First-principles data

- Ge3S2Se (No. 123): DFT-r2SCAN ΔE_f -0.14 eV per atom